Calculated properties

Compound & Space group & experiment & Method & ρ [g/cc] & Energy relative to competing phases [meV per atom] & Cohesion energy [eV per atom] \\
\hline
orthorhombic Rb2PtSe2 (rubidium platinum selenide) & Immm & - & r2SCAN+rVV10 & 6.04 & -93 & 3.68 \\
K2NiF4-type barium orthostannate & - & Ba2SnO4 (I4/mmm): density 6.4 g/cm³ (nanostructure, experimental, nanocrystalline powder, hydrostatic in toluene) & r²SCAN & 6.60 & -30 & 5.28 \\